First-principles data

r2SCAN meta-GGA gives Mn$_2$AlC (P6$_3$/mmc, no. 194) a calculated density of 5.47 g cm⁻³, an energy relative to the most stable decomposition products of -12 meV/atom, an atomization energy per atom of 4.62 eV/atom and a total DOS at the Fermi energy of 0.33 per eV per atom. r2SCAN meta-GGA predicts that Sc$_2$InN$_2$ (Pmmn, no. 59) has a calculated density of 5.30 g cm⁻³, an energy relative to the most stable decomposition products of 31 meV/atom, an atomization energy per atom of 5.72 eV/atom and a total DOS at the Fermi energy of 0.13 per eV per atom. r²SCAN+rVV10 gives AgBi2Te4 (P3m1) a calculated density of 7.80 g cm⁻³, an energy relative to the most stable decomposition products of 16 meV/atom, an atomization energy per atom of 2.80 eV/atom and a total DOS at the Fermi energy of 0.21 per eV per atom. r²SCAN+rVV10 predicts that Cu2Hg2SnSe4Cl2 (P1) (no spin) has a calculated density of 6.43 g cm⁻³ and an atomization energy per atom of 2.81 eV/atom. r2SCAN meta-GGA predicts that MnAuGa (P6$_3$/mmc, no. 194) has a calculated density of 10.92 g cm⁻³, an energy relative to the most stable decomposition products of 13 meV/atom, an atomization energy per atom of 3.44 eV/atom and a total DOS at the Fermi energy of 0.39 per eV per atom. r2SCAN meta-GGA predicts that Mn$_2$CoGa (P4$_2$/mnm, no. 136) has a calculated density of 7.58 g cm⁻³, an energy relative to the most stable decomposition products of 80 meV/atom, an atomization energy per atom of 3.70 eV/atom and a total DOS at the Fermi energy of 0.41 per eV per atom. r²SCAN+U gives CeICl (P6$_3$mc, no. 186) a calculated density of 4.63 g cm⁻³ and an energy relative to the most stable decomposition products of 9 meV/atom. r²SCAN+rVV10 gives BiSc$_2$AlTe$_5$ (Pm, no. 6) a calculated density of 5.65 g cm⁻³, an energy relative to the most stable decomposition products of 32 meV/atom, an atomization energy per atom of 3.98 eV/atom and a total DOS at the Fermi energy of 0.05 per eV per atom. r²SCAN+rVV10 gives ScSnSbS$_5$ (P2$_1$/m, no. 11) a calculated density of 3.74 g cm⁻³, an energy relative to the most stable decomposition products of 73 meV/atom, an atomization energy per atom of 4.15 eV/atom and a total DOS at the Fermi energy of 0.13 per eV per atom. r2SCAN meta-GGA predicts that Ba$_2$AgO$_3$ (Immm, no. 71) (without spin polarization) has a calculated density of 6.55 g cm⁻³, an atomization energy per atom of 4.62 eV/atom and a total DOS at the Fermi energy of 0.10 per eV per atom. r2SCAN meta-GGA predicts that LaMnN2 (C2) has a calculated density of 6.20 g cm⁻³, an energy relative to the most stable decomposition products of 19 meV/atom and an atomization energy per atom of 5.31 eV/atom. r²SCAN+rVV10 predicts that GaTe$_3$Cl$_4$ (P1, no. 1) has a calculated density of 3.82 g cm⁻³, an energy relative to the most stable decomposition products of 13 meV/atom and an atomization energy per atom of 2.80 eV/atom.